Relaxed structures from a DFT study of RhH(PF3)4 adsorbed on Rh(111) precovered with 5.7 CO per nm²

They can include metastable forms and reference structures, such as a clean host or a free molecule. Learned potentials proposed many of the starting structures, and made any amorphous part.

A slab (C9F12HO9P4Rh101), relaxed in rev-vdW-DF2 with the first 50 atoms held:
136
Lattice="13.4753 0 0 -6.7377 11.67 0 0 0 27.5" pbc="T T F"
Rh 0 1.556 6
Rh 2.695 1.556 6
Rh 5.39 1.556 6
Rh 8.085 1.556 6
Rh 10.78 1.556 6
Rh -1.347 3.89 6
Rh 1.348 3.89 6
Rh 4.043 3.89 6
Rh 6.738 3.89 6
Rh 9.433 3.89 6
Rh -2.695 6.224 6
Rh 0 6.224 6
Rh 2.695 6.224 6
Rh 5.39 6.224 6
Rh 8.085 6.224 6
Rh -4.043 8.558 6
Rh -1.347 8.558 6
Rh 1.348 8.558 6
Rh 4.043 8.558 6
Rh 6.738 8.558 6
Rh -5.39 10.892 6
Rh -2.695 10.892 6
Rh 0 10.892 6
Rh 2.695 10.892 6
Rh 5.39 10.892 6
Rh 1.348 0.778 8.2
Rh 4.043 0.778 8.2
Rh 6.738 0.778 8.2
Rh 9.433 0.778 8.2
Rh 12.128 0.778 8.2
Rh 0 3.112 8.2
Rh 2.695 3.112 8.2
Rh 5.39 3.112 8.2
Rh 8.085 3.112 8.2
Rh 10.78 3.112 8.2
Rh -1.347 5.446 8.2
Rh 1.348 5.446 8.2
Rh 4.043 5.446 8.2
Rh 6.738 5.446 8.2
Rh 9.433 5.446 8.2
Rh -2.695 7.78 8.2
Rh 0 7.78 8.2
Rh 2.695 7.78 8.2
Rh 5.39 7.78 8.2
Rh 8.085 7.78 8.2
Rh -4.043 10.114 8.2
Rh -1.347 10.114 8.2
Rh 1.348 10.114 8.2
Rh 4.043 10.114 8.2
Rh 6.738 10.114 8.2
Rh 5.376 0.003 10.343
Rh 10.79 0.004 10.347
Rh 0.001 0.01 10.356
Rh 2.691 0.01 10.357
Rh 8.084 0.009 10.365
Rh 1.347 2.345 10.379
Rh 4.044 2.335 10.366
Rh 6.738 2.339 10.359
Rh 9.431 2.339 10.362
Rh 12.125 2.336 10.365
Rh -2.69 4.665 10.357
Rh 0.007 4.665 10.382
Rh 2.687 4.663 10.38
Rh 5.383 4.666 10.358
Rh 8.084 4.685 10.364
Rh -1.342 6.996 10.352
Rh 1.346 6.996 10.362
Rh 4.035 6.997 10.351
Rh 6.742 7.012 10.383
Rh 9.424 7.012 10.379
Rh -2.712 9.329 10.375
Rh -0.002 9.334 10.36
Rh 2.695 9.334 10.361
Rh 5.404 9.329 10.372
Rh 8.084 9.331 10.392
Rh 6.754 3.897 12.495
Rh 9.407 3.892 12.498
Rh -1.363 8.575 12.496
Rh 4.051 8.576 12.496
Rh -2.665 10.885 12.494
Rh 5.348 10.884 12.495
Rh 5.395 1.546 12.569
Rh 10.764 1.545 12.573
Rh -2.686 6.219 12.572
Rh -0.013 6.241 12.643
Rh 2.697 6.242 12.639
Rh 5.368 6.221 12.577
Rh 8.084 6.154 12.614
Rh 1.343 8.567 12.648
Rh -5.398 10.914 12.572
Rh -0.009 10.898 12.584
Rh 2.692 10.896 12.584
Rh -0.013 1.544 12.656
Rh 2.695 1.547 12.657
Rh 8.08 1.576 12.688
Rh -1.371 3.894 12.661
Rh 1.342 3.894 12.661
Rh 4.051 3.896 12.663
Rh -3.964 8.61 12.735
Rh 6.649 8.612 12.751
H 8.083 7.755 13.391
C 4.12 2.288 14.038
C 12.053 2.293 14.038
C 1.344 10.111 14.022
C 1.357 0.709 14.067
C 4.145 5.445 14.069
C -1.431 5.464 14.064
C 1.345 7.07 14.076
C 8.069 1.64 14.531
C 1.344 3.882 14.514
F -1.833 8.42 15.023
F 4.512 8.422 15.025
F -3.024 10.57 14.982
F 5.706 10.573 14.986
O 1.35 0.624 15.244
O 4.216 2.23 15.215
O 11.953 2.233 15.214
F 6.869 4.515 15.166
F 9.298 4.521 15.172
O -1.48 5.519 15.242
O 4.174 5.509 15.247
Rh 8.084 7.802 15.227
P -3.328 8.997 15.183
P 6.009 8.998 15.175
O 1.341 10.218 15.2
O 1.349 7.038 15.255
P 8.08 5.511 15.454
O 8.063 1.686 15.68
O 1.345 3.866 15.661
F -3.1 9.163 16.769
F 5.791 9.157 16.764
F 8.077 5.207 17.015
P 8.08 7.966 17.488
F -5.395 9.375 18.149
F -4.211 7.306 18.258
F 6.896 7.307 18.258

A slab (C9F12HO9P4Rh101), relaxed in rev-vdW-DF2 with the first 50 atoms held:
136
Lattice="13.4753 0 0 -6.7377 11.67 0 0 0 27.5" pbc="T T F"
Rh 0 1.556 6
Rh 2.695 1.556 6
Rh 5.39 1.556 6
Rh 8.085 1.556 6
Rh 10.78 1.556 6
Rh -1.347 3.89 6
Rh 1.348 3.89 6
Rh 4.043 3.89 6
Rh 6.738 3.89 6
Rh 9.433 3.89 6
Rh -2.695 6.224 6
Rh 0 6.224 6
Rh 2.695 6.224 6
Rh 5.39 6.224 6
Rh 8.085 6.224 6
Rh -4.043 8.558 6
Rh -1.347 8.558 6
Rh 1.348 8.558 6
Rh 4.043 8.558 6
Rh 6.738 8.558 6
Rh -5.39 10.892 6
Rh -2.695 10.892 6
Rh 0 10.892 6
Rh 2.695 10.892 6
Rh 5.39 10.892 6
Rh 1.348 0.778 8.2
Rh 4.043 0.778 8.2
Rh 6.738 0.778 8.2
Rh 9.433 0.778 8.2
Rh 12.128 0.778 8.2
Rh 0 3.112 8.2
Rh 2.695 3.112 8.2
Rh 5.39 3.112 8.2
Rh 8.085 3.112 8.2
Rh 10.78 3.112 8.2
Rh -1.347 5.446 8.2
Rh 1.348 5.446 8.2
Rh 4.043 5.446 8.2
Rh 6.738 5.446 8.2
Rh 9.433 5.446 8.2
Rh -2.695 7.78 8.2
Rh 0 7.78 8.2
Rh 2.695 7.78 8.2
Rh 5.39 7.78 8.2
Rh 8.085 7.78 8.2
Rh -4.043 10.114 8.2
Rh -1.347 10.114 8.2
Rh 1.348 10.114 8.2
Rh 4.043 10.114 8.2
Rh 6.738 10.114 8.2
Rh -0.005 0.008 10.36
Rh 2.696 0.009 10.362
Rh 5.391 -0.001 10.363
Rh 8.082 0.002 10.406
Rh 10.775 0 10.367
Rh 1.348 2.344 10.358
Rh 4.051 2.329 10.369
Rh 6.739 2.334 10.363
Rh 9.43 2.333 10.365
Rh 12.118 2.328 10.368
Rh -2.69 4.66 10.361
Rh 0.005 4.665 10.36
Rh 2.686 4.663 10.358
Rh 5.383 4.662 10.362
Rh 8.084 4.682 10.365
Rh -1.338 7.001 10.361
Rh 1.347 7.014 10.368
Rh 4.033 7.003 10.361
Rh 6.738 7.004 10.368
Rh 9.43 7.003 10.365
Rh -2.708 9.33 10.365
Rh -0.001 9.338 10.365
Rh 2.693 9.34 10.367
Rh 5.401 9.33 10.364
Rh 8.084 9.335 10.368
Rh 1.343 3.892 12.494
Rh 6.755 3.91 12.501
Rh 9.409 3.904 12.503
Rh -1.372 8.572 12.502
Rh 4.062 8.573 12.501
Rh -2.704 10.867 12.501
Rh 5.387 10.868 12.501
Rh 5.375 1.565 12.578
Rh 10.786 1.564 12.582
Rh -2.691 6.222 12.575
Rh 5.376 6.222 12.577
Rh 8.084 6.202 12.604
Rh 1.344 8.549 12.582
Rh -4.024 8.57 12.604
Rh 6.714 8.572 12.621
Rh -5.396 10.905 12.578
Rh 0.004 1.558 12.672
Rh 2.68 1.562 12.675
Rh 8.081 1.586 12.686
Rh -1.345 3.9 12.673
Rh 4.03 3.9 12.676
Rh -0.007 6.217 12.674
Rh 2.695 6.22 12.672
Rh -0.028 10.88 12.686
Rh 2.716 10.88 12.687
H 8.083 7.781 13.633
C 1.353 0.769 14.082
C 4.066 2.319 14.052
C 12.108 2.323 14.053
C 4.054 5.445 14.082
C -1.355 5.451 14.082
C 1.349 7.024 14.053
C 8.07 1.798 14.515
C -0.217 10.786 14.515
C 2.879 10.785 14.52
O 4.199 2.243 15.225
O 11.976 2.247 15.225
F 6.866 4.557 15.25
O 1.349 7.177 15.225
F 5.879 10.454 15.247
O 1.346 0.658 15.258
F 9.286 4.565 15.263
O -1.455 5.509 15.256
O 4.146 5.507 15.258
F -2.002 8.347 15.255
F 4.669 8.356 15.255
F -3.208 10.445 15.257
Rh 8.07 7.789 15.606
O 8.064 1.889 15.665
P 8.07 5.493 15.683
P -3.413 8.931 15.682
P 6.084 8.939 15.672
O -0.299 10.745 15.665
O 2.95 10.743 15.67
F 8.062 5.022 17.199
F -3.003 9.165 17.198
F 5.679 9.179 17.19
P 8.067 7.792 17.844
F 6.875 7.107 18.577
F 9.257 7.1 18.575
F 8.073 9.167 18.576

A slab (C9F12HO9P4Rh101), relaxed in rev-vdW-DF2 with the first 50 atoms held:
136
Lattice="13.4753 0 0 -6.7377 11.67 0 0 0 27.5" pbc="T T F"
Rh 0 1.556 6
Rh 2.695 1.556 6
Rh 5.39 1.556 6
Rh 8.085 1.556 6
Rh 10.78 1.556 6
Rh -1.347 3.89 6
Rh 1.348 3.89 6
Rh 4.043 3.89 6
Rh 6.738 3.89 6
Rh 9.433 3.89 6
Rh -2.695 6.224 6
Rh 0 6.224 6
Rh 2.695 6.224 6
Rh 5.39 6.224 6
Rh 8.085 6.224 6
Rh -4.043 8.558 6
Rh -1.347 8.558 6
Rh 1.348 8.558 6
Rh 4.043 8.558 6
Rh 6.738 8.558 6
Rh -5.39 10.892 6
Rh -2.695 10.892 6
Rh 0 10.892 6
Rh 2.695 10.892 6
Rh 5.39 10.892 6
Rh 1.348 0.778 8.2
Rh 4.043 0.778 8.2
Rh 6.738 0.778 8.2
Rh 9.433 0.778 8.2
Rh 12.128 0.778 8.2
Rh 0 3.112 8.2
Rh 2.695 3.112 8.2
Rh 5.39 3.112 8.2
Rh 8.085 3.112 8.2
Rh 10.78 3.112 8.2
Rh -1.347 5.446 8.2
Rh 1.348 5.446 8.2
Rh 4.043 5.446 8.2
Rh 6.738 5.446 8.2
Rh 9.433 5.446 8.2
Rh -2.695 7.78 8.2
Rh 0 7.78 8.2
Rh 2.695 7.78 8.2
Rh 5.39 7.78 8.2
Rh 8.085 7.78 8.2
Rh -4.043 10.114 8.2
Rh -1.347 10.114 8.2
Rh 1.348 10.114 8.2
Rh 4.043 10.114 8.2
Rh 6.738 10.114 8.2
Rh 2.695 9.334 10.349
Rh 0.003 0.009 10.353
Rh 2.696 0.008 10.359
Rh 8.072 0.006 10.37
Rh 10.782 0 10.351
Rh -1.349 2.335 10.361
Rh 1.35 2.345 10.38
Rh 4.049 2.33 10.369
Rh 6.742 2.336 10.37
Rh 9.431 2.343 10.357
Rh -2.69 4.664 10.354
Rh 0.008 4.663 10.38
Rh 2.687 4.66 10.38
Rh 5.384 4.663 10.359
Rh 8.084 4.688 10.376
Rh -1.343 6.999 10.357
Rh 1.345 7.002 10.362
Rh 4.036 6.994 10.353
Rh 6.742 7.008 10.393
Rh 9.421 7.005 10.379
Rh -2.709 9.331 10.364
Rh -0.007 9.333 10.356
Rh 5.405 9.326 10.371
Rh 8.08 9.327 10.383
Rh -1.346 11.667 10.364
Rh 6.747 3.888 12.498
Rh 9.415 3.888 12.495
Rh -1.362 8.578 12.495
Rh 4.025 8.591 12.494
Rh -2.692 10.874 12.498
Rh 2.694 10.89 12.503
Rh 5.35 10.889 12.494
Rh 10.771 1.546 12.573
Rh 5.383 1.555 12.578
Rh -2.687 6.22 12.571
Rh 5.363 6.225 12.569
Rh -3.983 8.596 12.617
Rh 1.351 8.57 12.576
Rh -5.397 10.912 12.574
Rh -0.012 1.544 12.651
Rh 2.69 1.545 12.664
Rh 8.093 1.558 12.685
Rh -1.369 3.896 12.654
Rh 1.341 3.893 12.662
Rh 4.047 3.897 12.659
Rh 8.081 6.14 12.729
Rh -0.017 6.241 12.656
Rh 2.698 6.242 12.656
Rh -0.004 10.881 12.687
Rh 6.638 8.622 12.762
H 8.099 7.803 13.39
C 4.115 2.289 14.044
C 12.051 2.288 14.034
C 1.342 7.091 14.038
C 1.36 0.695 14.067
C -1.407 5.474 14.065
C 4.102 5.467 14.067
C 8.312 1.628 14.514
C 1.34 3.888 14.516
C 0.003 10.673 14.518
F 6.859 4.362 14.964
F 4.485 8.425 15.03
F 5.649 10.594 14.953
F 9.317 4.514 15.113
O 1.34 0.62 15.246
O 4.205 2.239 15.222
O 11.962 2.236 15.212
O -1.465 5.508 15.243
O 4.173 5.517 15.245
P 8.027 5.458 15.212
O 1.341 7.194 15.216
Rh 8.057 7.821 15.228
F -1.965 8.328 15.168
P 5.977 9.019 15.153
F -3.12 10.469 15.157
P -3.414 8.928 15.449
O 8.444 1.661 15.658
O 1.342 3.884 15.663
O 0.016 10.553 15.663
F 5.775 9.21 16.743
F 7.911 5.182 16.796
F -3.144 9.084 17.009
P 7.903 7.778 17.49
F 6.662 7.118 18.159
F 7.924 9.14 18.246
F 9.044 7.053 18.268

A slab (C9F12HO9P4Rh101), relaxed in rev-vdW-DF2 with the first 50 atoms held:
136
Lattice="13.4753 0 0 -6.7377 11.67 0 0 0 27.5" pbc="T T F"
Rh 0 1.556 6
Rh 2.695 1.556 6
Rh 5.39 1.556 6
Rh 8.085 1.556 6
Rh 10.78 1.556 6
Rh -1.347 3.89 6
Rh 1.348 3.89 6
Rh 4.043 3.89 6
Rh 6.738 3.89 6
Rh 9.433 3.89 6
Rh -2.695 6.224 6
Rh 0 6.224 6
Rh 2.695 6.224 6
Rh 5.39 6.224 6
Rh 8.085 6.224 6
Rh -4.043 8.558 6
Rh -1.347 8.558 6
Rh 1.348 8.558 6
Rh 4.043 8.558 6
Rh 6.738 8.558 6
Rh -5.39 10.892 6
Rh -2.695 10.892 6
Rh 0 10.892 6
Rh 2.695 10.892 6
Rh 5.39 10.892 6
Rh 1.348 0.778 8.2
Rh 4.043 0.778 8.2
Rh 6.738 0.778 8.2
Rh 9.433 0.778 8.2
Rh 12.128 0.778 8.2
Rh 0 3.112 8.2
Rh 2.695 3.112 8.2
Rh 5.39 3.112 8.2
Rh 8.085 3.112 8.2
Rh 10.78 3.112 8.2
Rh -1.347 5.446 8.2
Rh 1.348 5.446 8.2
Rh 4.043 5.446 8.2
Rh 6.738 5.446 8.2
Rh 9.433 5.446 8.2
Rh -2.695 7.78 8.2
Rh 0 7.78 8.2
Rh 2.695 7.78 8.2
Rh 5.39 7.78 8.2
Rh 8.085 7.78 8.2
Rh -4.043 10.114 8.2
Rh -1.347 10.114 8.2
Rh 1.348 10.114 8.2
Rh 4.043 10.114 8.2
Rh 6.738 10.114 8.2
Rh 6.734 2.331 10.349
Rh 9.442 2.335 10.344
Rh 0.001 9.326 10.329
Rh -1.353 11.669 10.346
Rh 1.354 11.666 10.349
Rh 2.686 0.001 10.352
Rh 10.769 0.008 10.39
Rh 13.473 -0.001 10.365
Rh 1.345 2.339 10.373
Rh 4.037 2.344 10.358
Rh 12.123 2.332 10.356
Rh -2.689 4.677 10.354
Rh 0.006 4.665 10.37
Rh 2.682 4.665 10.381
Rh 5.388 4.67 10.363
Rh 8.086 4.674 10.367
Rh -1.35 7.003 10.368
Rh 1.35 7.002 10.361
Rh 4.042 6.995 10.362
Rh 6.745 7.016 10.445
Rh 9.405 7.005 10.428
Rh -2.709 9.331 10.363
Rh 2.702 9.331 10.351
Rh 5.394 9.331 10.369
Rh 8.088 9.315 10.428
Rh 6.725 3.871 12.474
Rh 9.426 3.858 12.488
Rh -1.319 8.6 12.479
Rh 4.037 8.574 12.494
Rh -2.695 10.889 12.478
Rh 5.367 10.92 12.491
Rh 5.383 1.547 12.646
Rh -0.005 1.566 12.564
Rh 8.07 1.551 12.556
Rh -1.349 3.889 12.573
Rh 4.042 3.872 12.594
Rh -2.678 6.206 12.605
Rh -0.012 6.236 12.648
Rh 5.34 6.207 12.634
Rh 1.334 8.57 12.563
Rh -5.379 10.928 12.618
Rh -0.007 10.9 12.559
Rh 2.7 1.549 12.653
Rh 10.771 1.573 12.662
Rh 1.332 3.884 12.675
Rh 2.685 6.238 12.681
Rh 2.681 10.868 12.668
Rh 8.056 6.055 12.807
Rh -3.893 8.611 12.806
Rh 6.628 8.67 12.81
H 8.084 7.767 13.267
C 1.384 0.724 14.049
C 6.707 0.77 14.015
C -1.432 5.428 14.04
C 1.268 7.098 14.045
C 4.099 2.321 14.064
C 4.052 5.864 14.153
C 10.809 1.811 14.496
C 1.299 3.891 14.527
C 2.487 10.521 14.478
F 7.455 3.726 14.804
F -1.614 9.284 14.799
F 5.273 10.598 14.786
P 7.846 5.328 14.968
P -3.195 8.792 14.983
P 6.273 9.267 15.03
Rh 8.096 7.759 15.089
O 6.819 0.718 15.19
O 1.256 0.801 15.22
O 4.087 2.412 15.24
O -1.445 5.313 15.215
O 1.251 7.219 15.22
O 4.039 5.755 15.321
O 10.826 1.941 15.64
O 2.387 10.325 15.607
O 1.291 3.908 15.674
F 9.133 4.971 15.81
F 5.14 8.473 15.789
F -3.531 10.076 15.837
F 6.701 5.432 16.071
F -2.671 7.744 16.065
F 6.909 10.114 16.229
P 8.1 7.716 17.316
F 8.778 6.513 18.056
F 6.72 7.707 18.056
F -4.689 8.887 18.098

A slab (C9F12HO9P4Rh101), relaxed in rev-vdW-DF2 with the first 50 atoms held:
136
Lattice="13.4753 0 0 -6.7377 11.67 0 0 0 27.5" pbc="T T F"
Rh 0 1.556 6
Rh 2.695 1.556 6
Rh 5.39 1.556 6
Rh 8.085 1.556 6
Rh 10.78 1.556 6
Rh -1.347 3.89 6
Rh 1.348 3.89 6
Rh 4.043 3.89 6
Rh 6.738 3.89 6
Rh 9.433 3.89 6
Rh -2.695 6.224 6
Rh 0 6.224 6
Rh 2.695 6.224 6
Rh 5.39 6.224 6
Rh 8.085 6.224 6
Rh -4.043 8.558 6
Rh -1.347 8.558 6
Rh 1.348 8.558 6
Rh 4.043 8.558 6
Rh 6.738 8.558 6
Rh -5.39 10.892 6
Rh -2.695 10.892 6
Rh 0 10.892 6
Rh 2.695 10.892 6
Rh 5.39 10.892 6
Rh 1.348 0.778 8.2
Rh 4.043 0.778 8.2
Rh 6.738 0.778 8.2
Rh 9.433 0.778 8.2
Rh 12.128 0.778 8.2
Rh 0 3.112 8.2
Rh 2.695 3.112 8.2
Rh 5.39 3.112 8.2
Rh 8.085 3.112 8.2
Rh 10.78 3.112 8.2
Rh -1.347 5.446 8.2
Rh 1.348 5.446 8.2
Rh 4.043 5.446 8.2
Rh 6.738 5.446 8.2
Rh 9.433 5.446 8.2
Rh -2.695 7.78 8.2
Rh 0 7.78 8.2
Rh 2.695 7.78 8.2
Rh 5.39 7.78 8.2
Rh 8.085 7.78 8.2
Rh -4.043 10.114 8.2
Rh -1.347 10.114 8.2
Rh 1.348 10.114 8.2
Rh 4.043 10.114 8.2
Rh 6.738 10.114 8.2
Rh 4.041 2.34 10.35
Rh -4.051 11.668 10.348
Rh 5.393 0 10.353
Rh 8.085 0.001 10.354
Rh 10.783 0.005 10.364
Rh 13.473 -0.001 10.367
Rh -1.349 2.338 10.351
Rh 1.343 2.337 10.366
Rh 6.74 2.341 10.365
Rh 9.434 2.337 10.354
Rh -2.696 4.67 10.365
Rh -0.002 4.671 10.354
Rh 2.694 4.667 10.364
Rh 5.386 4.673 10.366
Rh 8.083 4.674 10.354
Rh -1.35 7 10.363
Rh 1.343 6.997 10.364
Rh 4.046 7.01 10.362
Rh 6.742 7 10.37
Rh 9.43 7 10.357
Rh -2.7 9.329 10.366
Rh -0.006 9.334 10.355
Rh 2.704 9.331 10.355
Rh 5.386 9.332 10.366
Rh 8.079 9.335 10.368
Rh 4.014 8.576 12.499
Rh 0.02 10.88 12.509
Rh 2.72 1.543 12.575
Rh 5.361 1.544 12.585
Rh 8.088 1.548 12.593
Rh -0.012 1.578 12.589
Rh 10.777 1.553 12.582
Rh -1.342 3.889 12.595
Rh 1.321 3.888 12.595
Rh 4.04 3.905 12.576
Rh 6.754 3.884 12.588
Rh 9.414 3.887 12.576
Rh -2.701 6.232 12.6
Rh 0.006 6.235 12.601
Rh 2.706 6.22 12.647
Rh 8.071 6.233 12.592
Rh -4.032 8.546 12.589
Rh -1.346 8.562 12.609
Rh 1.342 8.593 12.587
Rh -5.41 10.886 12.575
Rh -2.699 10.938 12.569
Rh 2.668 10.883 12.594
Rh 5.373 6.23 12.662
Rh 6.722 8.566 12.674
Rh 5.39 10.889 12.677
C -2.708 9.372 13.95
C 10.755 0.012 14.014
C 1.345 2.327 13.964
C 6.749 2.332 13.965
C 10.764 4.643 13.96
C 1.38 7.033 13.992
C 4.039 5.381 14.076
C 6.72 6.995 14.062
C 6.782 10.14 14.086
O 1.39 2.285 15.145
O 6.721 2.323 15.148
O 10.734 4.592 15.143
O -2.755 9.485 15.129
O 10.644 0.076 15.189
O 4.026 5.268 15.247
O 6.788 6.931 15.237
O 1.362 7.117 15.173
O 6.896 10.203 15.256
F 0.098 9.736 15.856
F -3.981 7.038 16.036
F 0.006 4.71 16.132
H -1.223 7.236 16.158
P -0.066 9.226 17.349
P -0.056 5.406 17.547
P -3.411 7.269 17.488
Rh -1.189 7.328 17.752
F 1.451 9.344 17.772
F 1.484 5.358 17.883
F -4.293 8.517 17.879
F -0.563 10.583 17.984
F 9.217 6.172 18.241
F -0.495 4.151 18.397
P -1.158 7.444 20.001
F -0.737 8.792 20.693
F -0.213 6.472 20.8
F -2.487 7.181 20.8

A slab (C9F12HO9P4Rh101), relaxed in rev-vdW-DF2 with the first 50 atoms held:
136
Lattice="13.4753 0 0 -6.7377 11.67 0 0 0 27.5" pbc="T T F"
Rh 0 1.556 6
Rh 2.695 1.556 6
Rh 5.39 1.556 6
Rh 8.085 1.556 6
Rh 10.78 1.556 6
Rh -1.347 3.89 6
Rh 1.348 3.89 6
Rh 4.043 3.89 6
Rh 6.738 3.89 6
Rh 9.433 3.89 6
Rh -2.695 6.224 6
Rh 0 6.224 6
Rh 2.695 6.224 6
Rh 5.39 6.224 6
Rh 8.085 6.224 6
Rh -4.043 8.558 6
Rh -1.347 8.558 6
Rh 1.348 8.558 6
Rh 4.043 8.558 6
Rh 6.738 8.558 6
Rh -5.39 10.892 6
Rh -2.695 10.892 6
Rh 0 10.892 6
Rh 2.695 10.892 6
Rh 5.39 10.892 6
Rh 1.348 0.778 8.2
Rh 4.043 0.778 8.2
Rh 6.738 0.778 8.2
Rh 9.433 0.778 8.2
Rh 12.128 0.778 8.2
Rh 0 3.112 8.2
Rh 2.695 3.112 8.2
Rh 5.39 3.112 8.2
Rh 8.085 3.112 8.2
Rh 10.78 3.112 8.2
Rh -1.347 5.446 8.2
Rh 1.348 5.446 8.2
Rh 4.043 5.446 8.2
Rh 6.738 5.446 8.2
Rh 9.433 5.446 8.2
Rh -2.695 7.78 8.2
Rh 0 7.78 8.2
Rh 2.695 7.78 8.2
Rh 5.39 7.78 8.2
Rh 8.085 7.78 8.2
Rh -4.043 10.114 8.2
Rh -1.347 10.114 8.2
Rh 1.348 10.114 8.2
Rh 4.043 10.114 8.2
Rh 6.738 10.114 8.2
Rh 8.085 0.001 10.336
Rh 2.686 0.002 10.359
Rh 5.389 0.001 10.356
Rh 10.781 0.011 10.358
Rh 1.346 2.342 10.355
Rh 4.043 2.33 10.37
Rh 6.724 2.334 10.354
Rh 9.432 2.334 10.355
Rh 12.123 2.335 10.37
Rh -2.69 4.675 10.356
Rh 0.005 4.667 10.358
Rh 2.688 4.663 10.354
Rh 5.394 4.667 10.372
Rh 8.085 4.678 10.369
Rh -1.348 7.008 10.366
Rh 1.348 7.006 10.369
Rh 4.044 6.995 10.356
Rh 6.748 7.019 10.435
Rh 9.41 7.005 10.435
Rh -2.706 9.335 10.369
Rh 0.007 9.329 10.354
Rh 2.692 9.338 10.357
Rh 5.396 9.331 10.365
Rh 8.092 9.319 10.437
Rh 6.731 11.667 10.366
Rh 1.343 3.892 12.488
Rh 6.743 3.859 12.483
Rh 9.429 3.899 12.491
Rh -1.325 8.585 12.485
Rh 4.044 8.56 12.489
Rh -2.707 10.89 12.49
Rh 5.354 10.904 12.483
Rh -0.002 1.565 12.648
Rh 8.105 1.563 12.591
Rh -2.668 6.196 12.601
Rh 5.341 6.218 12.609
Rh -5.386 10.939 12.609
Rh -0.019 10.915 12.595
Rh 2.678 10.872 12.597
Rh 2.682 1.576 12.657
Rh 5.387 1.557 12.678
Rh 10.773 1.557 12.675
Rh -1.337 3.891 12.654
Rh 4.029 3.893 12.654
Rh 0 6.219 12.653
Rh 2.682 6.214 12.652
Rh 1.345 8.564 12.673
Rh 8.046 6.07 12.813
Rh -3.893 8.603 12.814
Rh 6.617 8.669 12.819
H 8.08 7.782 13.287
C 6.217 0.434 14.149
C 1.414 0.766 14.096
C 9.393 1.368 14.143
C -1.28 2.32 14.095
C 4.028 2.402 14.098
C -1.374 5.402 14.092
C 4.019 5.49 14.094
C 1.301 6.946 14.095
C 1.879 9.848 14.147
F 7.347 3.802 14.791
F -1.574 9.123 14.79
F 4.988 10.407 14.796
P 7.812 5.39 14.995
P -3.184 8.742 14.995
P 6.132 9.215 14.996
Rh 8.079 7.784 15.104
O 6.273 0.376 15.316
O 1.404 0.737 15.271
O 9.31 1.346 15.31
O -1.271 2.327 15.272
O 4.012 2.406 15.275
O -1.412 5.422 15.267
O 4.046 5.511 15.269
O 1.305 6.939 15.272
O 1.895 9.922 15.315
F 9.094 4.967 15.809
F 5.131 8.312 15.813
F -3.452 10.065 15.809
F 6.687 5.493 16.119
F -2.716 7.715 16.121
F 6.787 10.136 16.12
P 8.079 7.785 17.333
F 8.773 6.6 18.084
F 6.706 7.778 18.085
F -4.715 8.979 18.081
